Computed values

| Crystal | Symmetry | Functional | Result |
|---|---|---|---|
| ScNiZn$_{11}$ | C2/m, no. 12 | r2SCAN | 3d-projected electron count per Sc site in the occupied bands 2.3; barycentre of the filled part of the Sc 3d band referenced to the Fermi energy -1.59 eV; 3d-projected electron count per Ni site in the occupied bands 9.1; barycentre of the filled part of the Ni 3d band referenced to the Fermi energy -1.86 eV; 3d-projected electron count per Zn site in the occupied bands 10; barycentre of the filled part of the Zn 3d band referenced to the Fermi energy -7.74 eV |
| SrPt$_{2}$Ga$_{2}$ | I4/mmm, no. 139 | r2SCAN | 5d-projected electron count per Pt site in the occupied bands 9.1; barycentre of the filled part of the Pt 5d band referenced to the Fermi energy -3.48 eV; 4s-projected electron count per Ga site in the occupied bands 1.3; barycentre of the filled part of the Ga 4s band referenced to the Fermi energy -6.63 eV; 4p-projected electron count per Ga site in the occupied bands 2.2; barycentre of the filled part of the Ga 4p band referenced to the Fermi energy -3.66 eV |